pristine W(110), reaction [C4H10O3Si]H* + MoCl5 → [C4H10O3Si]MoCl4* + HCl at a full inhibitor layer of butyltrihydroxysilane (bound by Si(nBu)(OH)3 → SiC4H11O3* + ½ H2; 5.4 per nm²), less one molecule per cell,, 1.48 nm² cell by optB88-vdW//r2SCAN+rVV10 (remark: not checked against measurements; an unconfirmed saddle; the reference layer relaxed to a lower form) -> apparent barrier (transition state vs. separated reactants) -1.17 eV
pristine Ru(0001), reaction C5HF6O2* + H2 → Hhfac + H* at a full inhibitor layer of hexafluoroacetylacetone (enol) (bound by Hhfac → C5HO2F6* + ½ H2; 2.5 per nm²), 1.57 nm² cell by r2SCAN+rVV10 (remark: this method missed its lab check on layers' densities and losses) -> apparent barrier (transition state vs. separated reactants) 0.17 eV, reaction energy to the adsorbed products, relative to the separated reactants -0.70 eV, ΔE_rxn (separated reactants → separated products) 1.77 eV, ΔE_des (gaseous product) 2.47 eV
amorphous Al2O3 surface with an OH density of 7.2 nm⁻², reaction O-H* + MoO2Cl2 → O-MoO2Cl* + HCl at a full inhibitor layer of 1,2-ethanedithiol (bound by ethanedithiol + OH* → C2H5S2* + H2O; 2.7 per nm²), less one molecule per cell,, 1.11 nm² cell by HSE06-D3(BJ)//r2SCAN+rVV10 (remark: not checked against measurements; one patch of a glass that a learned potential made; the slab has a lower form) -> apparent barrier (transition state vs. separated reactants) -0.50 eV, transition-state energy relative to the adsorbed state 1.12 eV, reaction energy to the adsorbed products, relative to the separated reactants -1.18 eV, ΔE_rxn (separated reactants → separated products) -0.56 eV
amorphous Si3N4, surface groups: 4.3 NH2/nm² + 4.3 NH/nm², reaction N-H* + Hf(NEtMe)4 → N-Hf(NEtMe)3* + HNEtMe (Hf(NEtMe)4 = tetrakis(ethylmethylamido)hafnium) at a full inhibitor layer of acetylacetone (enol) (bound by Hacac + NH2* → C5H7O2* + NH3; 3.4 per nm²), 1.16 nm² cell by ωB97M-V//r2SCAN+rVV10 (remark: not checked against measurements; from a constrained structure, not a true saddle; its edge-sharing tetrahedra may be unusually reactive; one patch of a glass that a learned potential made; the slab has a lower form) -> apparent barrier (transition state vs. separated reactants) 6.61 eV, transition-state energy relative to the adsorbed state 7.58 eV, inhibitor-induced shift in transition-state energy (inhibited minus uninhibited surface, each at its best site) 7.42 eV
bare Cu(111), reaction C5H4N* + H2 → pyridine + H* at a full inhibitor layer of pyridine (bound by pyridine → C5H4N* + ½ H2; 4.7 per nm²), 1.48 nm² cell by rev-vdW-DF2//r2SCAN+rVV10 (remark: r2SCAN+rVV10 missed its lab check on layers' densities and losses) -> apparent barrier (transition state vs. separated reactants) 0.84 eV, largest step barrier relative to a minimum on the path 0.68 eV, reaction energy to the adsorbed products, relative to the separated reactants -0.66 eV, ΔE_rxn (separated reactants → separated products) -0.15 eV, ΔE_des (gaseous product) 0.51 eV
amorphous SiO2 surface with an OH density of 4.1 nm⁻², reaction Ru(PhEt)(Et-chd) → Ru(PhEt)* + Et-chd (Ru(PhEt)(Et-chd) = (1-ethyl-1,4-cyclohexadiene)(ethylbenzene)ruthenium) at a full inhibitor layer of acetic acid (bound by AcOH + OH* → C2H3O2* + H2O; 3.4 per nm²), 1.45 nm² cell by optB88-vdW//r2SCAN+rVV10 (remark: not checked against measurements; from a constrained structure, not a true saddle; one patch of a glass that a learned potential made; the constraint may raise the top; the slab has a lower form; the true top may be higher) -> apparent barrier (transition state vs. separated reactants) 2.00 eV, transition-state energy relative to the adsorbed state 3.07 eV, inhibitor-induced shift in transition-state energy (inhibited minus uninhibited surface, each at its best site) 2.02 eV
hydrogenated amorphous silicon carbonitride (a-SiCN:H, 39 at.% H, Si36N22C28H54 cell), reaction Si-H + H2S → Si-SH + H2 of one molecule with one Si-H bond, at one 1.49 Å bond picked as typical, with the attacked Si bonded to H at 1.49, N at 1.74, N at 1.75 and C at 1.88 Å, and the leaving H to 1 Si by rev-vdW-DF2 on r2SCAN+rVV10 geometries (remark: barely checked against measurements; the glass is a bond-switching model; probably about 0.2 eV too low, to judge by coupled cluster on molecules) -> transition-state energy relative to the gas-phase molecule and pristine glass 1.78 eV, barrier to reaction from the molecule's energetically most favourable state beside the bond 1.99 eV
pristine (100) surface of TiN, reaction Ru(EtCp)2 → C14H17Ru* + H* (by C-H scission, on the surface's metal atoms; Ru(EtCp)2 = bis(ethylcyclopentadienyl)ruthenium) at a full inhibitor layer of N,N-dimethylaniline (bound by PhNMe2 → C8H10N* + ½ H2; 2.2 per nm²), 1.78 nm² cell by rev-vdW-DF2//r2SCAN+rVV10 (remark: not checked against measurements; a higher saddle may lie on the way) -> apparent barrier (transition state vs. separated reactants) 2.60 eV, inhibitor-induced shift in transition-state energy (inhibited minus uninhibited surface, each at its best site) 2.12 eV
pristine Mo(110), reaction MoCl5 → MoCl5* (between the inhibitors) at a full inhibitor layer of butanethiol (bound by BuSH → C4H9S* + ½ H2; 5.9 per nm²), 1.54 nm² cell by r2SCAN+rVV10 (remark: not checked against measurements; the inhibitors move aside, over an unknown barrier; the top may be a constrained point on the way into the layer) -> apparent barrier (transition state vs. separated reactants) 0.87 eV
non-crystalline SiBCN with 8 atom % H (represented by Si28B24N54C8H10), reaction B-C + H2 → B-H + H-C of one molecule with one B-C bond, mean over 3 typical bonds by PBE0-D3(BJ) on r2SCAN+rVV10 geometries (remark: barely checked against measurements; the glass is a bond-switching model; this glass's gap and easiest reactions may be those of defects; probably about 0.2 eV too low, to judge by coupled cluster on molecules) -> transition-state energy relative to the gas-phase molecule and pristine glass 1.95 eV, barrier to reaction from the molecule's energetically most favourable state beside the bond 1.98 eV
a-SiO_x with x = 1.5 (simulation cell: Si44O66), reaction Si-Si + HF → Si-F + H-Si of one molecule with one Si-Si bond, at one 2.42 Å bond picked for a low transition state, with the attacked Si bonded to 2 O and 2 Si, and the leaving Si to 2 O and 2 Si at angles of 101°, 105° and 125° to the bond by r2SCAN on r2SCAN+rVV10 geometries (remark: barely checked against measurements; the glass is a bond-switching model; other bonds change too; probably about 0.2 eV too low, to judge by coupled cluster on molecules) -> transition-state energy relative to the gas-phase molecule and pristine glass 0.73 eV, barrier to reaction from the molecule's energetically most favourable state beside the bond 1.02 eV
methyl-terminated OSG (SiCOH) with Me/Si = 1.0 (Si22C22O33H66 cell), reaction Si-CH3 + H2O → Si-OH + CH4 of one molecule with one Si-CH3 bond, at one 1.84 Å bond picked as typical, with the attacked Si bonded to 3 O and 1 C, and the leaving C to 3 H and 1 Si at angles of 109°, 112° and 112° to the bond by r2SCAN+rVV10 (remark: barely checked against measurements; the glass is a bond-switching model; probably about 0.2 eV too low, to judge by coupled cluster on molecules) -> transition-state energy relative to the gas-phase molecule and pristine glass 1.74 eV, barrier to reaction from the molecule's energetically most favourable state beside the bond 2.04 eV